compound & space group & case & theory & remark & specific surface energy [J m⁻²] \\
\hline
(001)-oriented orthorhombic palladium monosilicide surface & - & 12.1 Å film & LDA & - & 1.9 \\
(010)-oriented monoclinic Cd1 Hg2 Mg2 S2 Te3 surface & Cm & 8.7 Å film & LDA & - & 0.4 \\
(110)-oriented orthorhombic Hf1 Si4 Ti1 surface & F222 & 4.2 Å film & GGA-PBEsol & - & 2.1 \\
(10-11)-oriented trigonal Al2 Mg1 surface & P-3m1 & 5.1 Å film & BLYP & doubtful: it includes the strain energy of another functional's geometry & 0.4 \\
tetragonal CrTaO4 (chromium(III) tantalate) & I4_1md & (110) facet, 4.7 Å film & GGA-PBE & doubtful: it includes the strain energy of another functional's geometry & 1.1 \\
(11-20)-oriented hexagonal titanium diboride surface & - & 6.0 Å film & SevenNet-0 (machine-learned potential) & - & 3.4 \\
Ni2GeSi & Pmc21 & (010) surface, 11.3 Å film & LDA & doubtful: it includes the strain energy of another functional's geometry & 2.4 \\
(100)-oriented monoclinic Pt1 Zn1 Zr4 surface & C2/m & 5.4 Å film & MACE-MPA-0 (machine-learned potential) & doubtful: the cell's symmetry or starting geometry may have kept it from a lower structure & 1.9 \\
(110)-oriented tetragonal Mo1 N1 W1 surface & I4_1md & 7.5 Å film & GGA-PBE & - & 2.8 \\
(001)-oriented B1 scandium monophosphide surface & - & 10.6 Å film & MACE-MPA-0 (machine-learned potential) & - & 0.9 \\
(110)-oriented tetragonal Cr1 Cu1 Fe1 Ni1 surface & P4mm & 3.4 Å film & PET-OMat-S (machine-learned potential) & - & 2.2 \\
(110)-oriented orthorhombic Ge1 Ni1 Pd1 Si1 surface & Pmm2 & 4.7 Å film & GGA-PBEsol & doubtful: it includes the strain energy of another functional's geometry & 1.0 \\
(11-20)-oriented rhombohedral C1 Hf2 N3 Zr2 surface & R3m & 6.4 Å film & GGA-PBEsol & - & 3.2 \\
α-quartz BeF2 & P3121 & (0001) surface, 7.0 Å film & GGA-PBEsol & - & 0.9 \\
Cu5Al & P2/m & (001) surface, 19.0 Å film & GGA-PBE & - & 1.4 \\
trigonal LiGaS2 (lithium gallium disulfide) & P3m1 & (11-20) facet, 11.4 Å film & PET-MAD-S 1.6 (machine-learned potential) & - & 0.3 \\